When VSe2O6 (space group P4cc, No. 103) is calculated with r2SCAN+U, the NN V–O separation is 1.61 Å and the NN Se–O separation is 1.65 Å. We ran r2SCAN on Y(OH)2F (space group P21/m, No. 11) and found that its NN O–H separation is 0.96 Å, its NN H–F separation is 2.35 Å and its NN Y–O separation is 2.36 Å. When CaCoRuB2 (space group I-4m2, No. 119) is calculated with r2SCAN, the NN Co–B separation is 2.02 Å, the NN Ru–B separation is 2.02 Å and the NN Ca–Co separation is 3.10 Å. When BaPt2Ge (space group Pmmn, No. 59) is calculated with r2SCAN, the NN Pt–Ge separation is 2.57 Å and the NN Ba–Pt separation is 3.32 Å. When CsCuZrTeSe2 (space group Cmcm) is calculated with r2SCAN+rVV10, the NN Cu–Se separation is 2.41 Å, the NN Cu–Te separation is 2.59 Å, the NN Zr–Se separation is 2.72 Å and the NN Cs–Se separation is 3.57 Å. We ran r2SCAN on BaAgGa (space group C2/m, No. 12) and found that its shortest Ga–Ga distance is 2.56 Å, its NN Ag–Ga separation is 2.70 Å and its NN Ba–Ag separation is 3.31 Å. We ran r2SCAN on K2NaPdF6 (space group I4/mmm, No. 139) and found that its NN Pd–F separation is 1.95 Å, its NN Na–F separation is 2.19 Å and its NN K–F separation is 2.93 Å. We ran r2SCAN+U on TlPb2PuBr8 (space group P2/m, No. 10) and found that its NN Pu–Br separation is 2.88 Å, its NN Pb–Br separation is 2.95 Å and its NN Tl–Br separation is 3.25 Å.